crystal & symmetry & case & theory & remark & ballistic conductance per width [G₀/nm] & ballistic conductance per cross-sectional area [×10¹⁵ S/m²] & ratio to the bulk's ballistic conductance per area & ratio to the bulk's conductivity (at the same constant relaxation time) \\
\hline
NiSi2 & Fm-3m & free-standing 4.97 nm thick (111) film, 48 atomic layers, both faces Si-terminated and cut 0.78 Å above the next Ni layer, 300 K, current along [10-1] & r2SCAN & not checked against measurements & 30.2 & 0.471 & 0.854 & 0.706 \\